DFT results

Calculations on NiErGe<sub>2</sub> (No. 71) with r2SCAN yield an interband imaginary permittivity ε″ at 3 eV of 16 and an interband imaginary permittivity ε″ at 5 eV of 11. Calculations on Al<sub>4</sub>Au<sub>3</sub>Ca<sub>2</sub>Ge (No. 115) with r2SCAN yield an interband imaginary permittivity ε″ at 3 eV of 11 and an interband imaginary permittivity ε″ at 5 eV of 5.1. With r2SCAN, we obtain for SnAlGa<sub>6</sub> (No. 123) an interband imaginary permittivity ε″ at 0.5 eV of 193, an interband imaginary permittivity ε″ at 0.75 eV of 87, an interband imaginary permittivity ε″ at 1 eV of 64, an interband imaginary permittivity ε″ at 1.25 eV of 77, an interband imaginary permittivity ε″ at 1.5 eV of 57 and an interband imaginary permittivity ε″ at 2 eV of 22. Calculations on In<sub>4</sub>Mg<sub>15</sub>Ca (No. 123) with r2SCAN yield an interband imaginary permittivity ε″ at 3 eV of 5.0 and an interband imaginary permittivity ε″ at 5 eV of 1.1. With r2SCAN, we obtain for Al<sub>3</sub>FeMn<sub>2</sub> (No. 123) an interband imaginary permittivity ε″ at 0.5 eV of 49, an interband imaginary permittivity ε″ at 0.75 eV of 44, an interband imaginary permittivity ε″ at 1 eV of 41, an interband imaginary permittivity ε″ at 1.25 eV of 28, an interband imaginary permittivity ε″ at 1.5 eV of 25 and an interband imaginary permittivity ε″ at 2 eV of 21. With r2SCAN, we obtain for Sr3Ni2Cu2P4 (P-3m1) an interband imaginary permittivity ε″ at 0.5 eV of 26, an interband imaginary permittivity ε″ at 0.75 eV of 11, an interband imaginary permittivity ε″ at 1 eV of 9.6, an interband imaginary permittivity ε″ at 1.25 eV of 6.5, an interband imaginary permittivity ε″ at 1.5 eV of 13 and an interband imaginary permittivity ε″ at 2 eV of 7.8. With r2SCAN, we obtain for Ca2Ni2Si (Fdd2) an interband imaginary permittivity ε″ at 0.5 eV of 70, an interband imaginary permittivity ε″ at 0.75 eV of 53, an interband imaginary permittivity ε″ at 1 eV of 29, an interband imaginary permittivity ε″ at 1.25 eV of 21, an interband imaginary permittivity ε″ at 1.5 eV of 18 and an interband imaginary permittivity ε″ at 2 eV of 14. Calculations on Ga<sub>5</sub>ZnMg<sub>2</sub> (No. 55) with r2SCAN yield an interband imaginary permittivity ε″ at 3 eV of 8.1 and an interband imaginary permittivity ε″ at 5 eV of 1.9. With r2SCAN, we obtain for Rh<sub>2</sub>MgSc (No. 123) an interband imaginary permittivity ε″ at 3 eV of 8.7 and an interband imaginary permittivity ε″ at 5 eV of 12. Calculations on Au<sub>4</sub>Pd (No. 12) with r2SCAN yield an interband imaginary permittivity ε″ at 3 eV of 8.5 and an interband imaginary permittivity ε″ at 5 eV of 5.2. Calculations on MnMgP (No. 129) with r2SCAN yield an interband imaginary permittivity ε″ at 3 eV of 10 and an interband imaginary permittivity ε″ at 5 eV of 10. Calculations on Ca3Cd2Ga (P-3m1) with r2SCAN yield an interband imaginary permittivity ε″ at 3 eV of 6.1 and an interband imaginary permittivity ε″ at 5 eV of 4.4. With r2SCAN, we obtain for Sn<sub>3</sub>Au<sub>2</sub>PdCa<sub>3</sub> (No. 189) an interband imaginary permittivity ε″ at 3 eV of 9.6 and an interband imaginary permittivity ε″ at 5 eV of 6.7. With r2SCAN, we obtain for Zn<sub>3</sub>CuHf<sub>2</sub> (No. 69) an interband imaginary permittivity ε″ at 0.5 eV of 15, an interband imaginary permittivity ε″ at 0.75 eV of 9.3, an interband imaginary permittivity ε″ at 1 eV of 16, an interband imaginary permittivity ε″ at 1.25 eV of 20, an interband imaginary permittivity ε″ at 1.5 eV of 21 and an interband imaginary permittivity ε″ at 2 eV of 15. Calculations on B2 MgTl (Pm-3m) with r2SCAN yield an interband imaginary permittivity ε″ at 3 eV of 11 and an interband imaginary permittivity ε″ at 5 eV of 1.4. Calculations on PdNi<sub>4</sub>Mo (No. 216) with r2SCAN yield an interband imaginary permittivity ε″ at 0.5 eV of 89, an interband imaginary permittivity ε″ at 0.75 eV of 95, an interband imaginary permittivity ε″ at 1 eV of 84, an interband imaginary permittivity ε″ at 1.25 eV of 66, an interband imaginary permittivity ε″ at 1.5 eV of 51 and an interband imaginary permittivity ε″ at 2 eV of 37.